At the r2SCAN level, Pt₂NiSe₃ [#135] shows a total magnetic moment per atom of 0.00 μB/atom.